{"formula": "titanium orthosilicate", "sg": "P-42_1m", "xc": "SevenNet-0 (machine-learned potential)", "E_f [eV atom⁻¹]": -2.77}
{"formula": "Ba1 Hf2 O6 Sr1", "sg": "I-42m", "xc": "GGA-PBE", "remark": "doubtful: it includes the strain energy of another functional's geometry", "E_f [eV atom⁻¹]": -3.37}
{"formula": "ordered Sn0.4Ge0.3Si0.3", "sg": "R3m", "xc": "GGA-PBE", "E_f [eV atom⁻¹]": 0.15}
{"formula": "ordered Cs0.5K0.5H", "sg": "R-3m", "xc": "DFT-LDA", "remark": "doubtful: it includes the strain energy of another functional's geometry", "E_f [eV atom⁻¹]": -0.29}
{"formula": "Li3 Mg5", "sg": "P3m1", "xc": "GGA-PBE", "E_f [eV atom⁻¹]": -0.02}
{"formula": "Ba2CdHgTe4", "sg": "Pmn21", "xc": "GGA-PBE", "remark": "doubtful: it includes the strain energy of another functional's geometry", "E_f [eV atom⁻¹]": -1.00}
{"formula": "Ni2Cu2In3Sn", "sg": "Pmm2", "xc": "PET-OMat-S (machine-learned potential)", "E_f [eV atom⁻¹]": -0.02}
{"formula": "Be1 C1 Te1 Ti1", "sg": "R3m", "xc": "rev-vdW-DF2", "E_f [eV atom⁻¹]": 0.24}
{"formula": "Mo2Pt2Cu", "sg": "I4mm", "xc": "r²SCAN", "E_f [eV atom⁻¹]": -0.18}
{"formula": "Al3 Ni1 Pt1 Ru1", "sg": "P4mm", "xc": "GGA-PBE", "E_f [eV atom⁻¹]": -0.79}
{"formula": "Ge9Si", "sg": "R3m", "xc": "r²SCAN", "E_f [eV atom⁻¹]": 0.01}
{"formula": "Ba1 Ir6 Si4 Zr1", "sg": "P6/mmm", "xc": "GGA-PBE", "remark": "doubtful: it includes the strain energy of another functional's geometry", "E_f [eV atom⁻¹]": -0.59}
{"formula": "Cd1 Hg1 S1 Te1", "sg": "R3m", "xc": "DFT-LDA", "E_f [eV atom⁻¹]": -0.29}
{"formula": "Ga8 S2 Se3 Te3", "sg": "Pm", "xc": "PET-OMAD-S+D3(BJ) (machine-learned potential)", "E_f [eV atom⁻¹]": -0.44}
{"formula": "Ga2AlPAs2", "sg": "P3m1", "xc": "GGA-PBEsol", "E_f [eV atom⁻¹]": -0.39}
{"formula": "Cd1 Mg4 O6 Zn1", "sg": "P2/m", "xc": "r²SCAN", "remark": "doubtful: it includes the strain energy of another functional's geometry", "E_f [eV atom⁻¹]": -2.45}
{"formula": "Al1 B1 Ba1 F2 O3", "sg": "P-62c", "xc": "revPBE", "remark": "doubtful: it includes the strain energy of another functional's geometry", "E_f [eV atom⁻¹]": -3.02}
{"formula": "Fe1 Mn1 Ni4 Pt2", "sg": "P-4m2", "xc": "PET-OMat-S (machine-learned potential)", "E_f [eV atom⁻¹]": -0.21}
{"formula": "Hf2MoWSi8", "sg": "C222", "xc": "MACE-MPA-0 (machine-learned potential)", "E_f [eV atom⁻¹]": -0.36}
{"formula": "Mn1 O4 V1", "sg": "Cmmm", "xc": "r²SCAN", "remark": "doubtful: it includes the strain energy of another functional's geometry", "E_f [eV atom⁻¹]": -2.36}
{"formula": "Ca2 O1 S1", "sg": "P4/mmm", "xc": "SevenNet-0 (machine-learned potential)", "E_f [eV atom⁻¹]": -2.32}
{"formula": "Cd1 Cl1 Ni1 P1", "sg": "I-4m2", "xc": "r²SCAN", "remark": "doubtful: it includes the strain energy of another functional's geometry", "E_f [eV atom⁻¹]": -0.10}
{"formula": "Al3 Ga3 In2 N8", "sg": "Pm", "xc": "WC", "remark": "doubtful: it includes the strain energy of another functional's geometry", "E_f [eV atom⁻¹]": -0.71}
{"formula": "Nb1 P1 S10 Ta2", "sg": "Pmm2", "xc": "SevenNet-l3i5 (machine-learned potential)", "E_f [eV atom⁻¹]": -0.41}